crystal, space group, case, method, OH adsorption energy (HSE06+D4) [eV]
Fe2Mo3O12, Pbcn, "(100) surface, slab: large", the study of adsorption in HSE06+D4 (starting from r²SCAN's structures), 2.72
ordered Ga1.75Al0.25O3(110), P-1, -, the study of adsorption in HSE06+D4 (starting from r²SCAN's structures), 2.15
La2W2O9, P-1, (100) surface, the study of adsorption in HSE06+D4 (starting from r²SCAN's structures), 2.35
orthorhombic Gd2TiO5(210), -, slab: large, the study of adsorption in HSE06+D4 (starting from r²SCAN's structures), 1.73
GdTaO4 (gadolinium tantalate), P2/c, "(010)-oriented surface, slab: large", the study of adsorption in HSE06+D4 (starting from r²SCAN's structures), 2.00
KBiO3, R-3, "(0001) surface, slab: large", the study of adsorption in HSE06+D4 (starting from r²SCAN's structures), 2.36